DFT results

Calculations on Ni3SeS in R32 (2 + 2 superlattice) with DFT-PBE yield a near-Fermi-level density of states (DOS, window half-width ≈ 0.4 eV) of 0.487 states/eV per atom.